Calculated properties

* diffusion of the Co self-interstitial along the coincidence interface of CoAl(110) with Si-terminated 3C-SiC(111), matched at 8:11 surface cells, rotated by 12.4°, SiC strained by 3.1% and -3.3%: PBEsol (remark: the same calculation in r2SCAN missed its lab check; an idealized interface; not relaxed in its magnetic state; the interface was relaxed in a higher electronic state) segregation energy from the same defect in bulk CoAl (negative if bound) -4.78 eV